DFT results

ωB97M(2) with measured sublimation enthalpies predicts that the reaction Rh(cod)Cp(g) + 1/2 CH3CH(CH3)OH(g) → Rh(s) + cod(g) + CpH(g) + 1/2 CH3C(CH3)O(g) (cod: 1,5-cyclooctadiene) (remark: the same calculation in ωB97M-V missed its lab check) has a Δ<sub>r</sub>H(298 K) of 0.89 eV.
CCSD(T) with measured sublimation enthalpies predicts that the reaction Ru(CH2CHCH2)2(cod)(g) + 5/3 chd(g) → Ru(s) + 5/3 cyclo[CH2CH2CH2CH2CHCH](g) + 14/3 CH2CCH2(g) (chd: 1,3-cyclohexadiene, cod: 1,5-cyclooctadiene) has a Δ<sub>r</sub>H(298 K) of 5.12 eV.
CCSD(T) with measured sublimation enthalpies predicts that the reaction MoHCp(CO)3(g) + 10/3 O3(g) → Mo(s) + 5 CO2(g) + 3 CO(g) + 3 H2(g) has a Δ<sub>r</sub>H(298 K) of -25.48 eV.